Simulation summary

crystal & system & method & remark & electron affinity χ [eV] \\
\hline
Ga$_{2}$SbAsSe$_{3}$Te$_{3}$ & 2D form & DFT-PBE & doubtful & 5.1 \\
BiSb$_{5}$Te$_{9}$ & 2D form, uniaxially strained in-plane by +2%, normal to a shortest lattice vector & LAK & - & 4.5 \\